Simulation summary

compound & symmetry & system & method & remark & result & experimental value \\
\hline
Ge1 Hf3 O8 & P$\bar{4}$m2 & neutral Va$_{\mathrm{Hf}}$ center (site 1 of 2), 24 atoms per supercell & PBEsol & - & total spin magnetic moment of the cell 4 μ_B; largest on-site spin moment 0.715 μ_B & - \\
Ca2 Pb3 Sb3 & P$\bar{4}$m2 & - & r2SCAN & doubtful: it includes the strain energy of another functional's geometry & formation energy per atom -0.41 eV per atom & - \\
Ni2 Pd1 Pt1 Si4 & Pm & neutral Ni$_{\mathrm{Pd}}$ center, 32 atoms per supercell & PBE & - & mean radial shift ⟨Δr⟩ of the defect's first neighbours (negative if inward) -0.062 angstrom; largest displacement magnitude among host-lattice atoms 0.106 angstrom & - \\
AlN & F-43m & neutral Al vacancy, 54-atom cell & PBE & - & mean radial shift ⟨Δr⟩ of the defect's first neighbours (negative if inward) 0.220 angstrom; largest displacement magnitude among host-lattice atoms 0.220 angstrom & - \\
ε-indium(II) selenide & P$\bar{6}$m2 & neutral Va$_{\mathrm{In}}$ center (site 1 of 2), 32-atom simulation cell, Se-rich chemical potentials & PET-OMat-S+D3(BJ) (machine-learned potential) & - & ΔE$_{f}$ 1.28 eV & - \\
Heusler Co$_{2}$MnGa & - & - & PBE & - & N(E) within ~0.4 eV of E$_{F}$ 0.591 states/eV per atom; spin polarisation of the electronic states near the Fermi level 64.34 %; largest on-site spin moment 2.655 μ_B & ordered moment = 3 μB (L21, for Mn) \\
BiSbTe3 & P21/m & sheet, 2 layers & PBE+D3(BJ) & - & electron affinity 4.34 eV & - \\
Mg7 O8 Zn1 & Cmmm & neutral Zn$_{\mathrm{Mg}}$ center (site 4 of 4), 64 atoms per supercell & mBJ & - & calculated maximum bandgap in the neighbourhood of the Fermi energy 5.389 eV; calculated gap between the highest occupied and lowest unoccupied levels 5.389 eV & - \\